* CCl⁺ formation from gas-phase CClI (e⁻ + CClI → CCl⁺ + I + 2e⁻): CCSD(T)//ωB97X-D3(BJ) thermochemical onset at 0 K 10.69 eV
* gas-phase dissociative electron attachment e⁻ + Mo(NtBu)Me → MoMe⁻ + NtBu: B2GP-PLYP-D3(BJ)//ωB97X-D3(BJ) (remark: not checked against measurements; spin-contaminated) thermochemical onset at 0 K 4.00 eV
* gas-phase ion-pair formation e⁻ + Ru(CO)4(thf) → Ru(CO)4⁻ + THF⁺ + e⁻, thf: tetrahydrofuran: PBE0-D3(BJ)//ωB97X-D3(BJ) (remark: not checked against measurements) thermochemical onset at 0 K 7.73 eV
* dissociative electron attachment to gas-phase HF producing F⁻ and H: CCSD(T)//ωB97X-D3(BJ) (remark: not checked against measurements) thermochemical onset at 0 K 2.46 eV
* the gas-phase dissociative ionization e⁻ + Mo(tBu)Cl5 → MoCl5 + tBu⁺ + 2 e⁻: PBE0-D3(BJ)//ωB97X-D3(BJ) (remark: not checked against measurements; the neutral has a lower form) thermochemical onset at 0 K 6.83 eV
* the gas-phase dissociative electron attachment e⁻ + GeMeBr2 → GeMeBr + Br⁻: ωB97M-V//ωB97X-D3(BJ) (remark: not checked against measurements) thermochemical onset at 0 K -1.29 eV
* reaction CrBr2(g) + e⁻ → CrBr⁻(g) + Br(g): B2GP-PLYP-D3(BJ)//ωB97X-D3(BJ) (remark: not checked against measurements; a ground state's spin is unsure) thermochemical onset at 0 K 1.96 eV
* polar dissociation of an isolated CoClBr molecule to CoCl⁺ and Br⁻ by electron impact: B2GP-PLYP-D3(BJ)//ωB97X-D3(BJ) (remark: not checked against measurements) thermochemical onset at 0 K 9.06 eV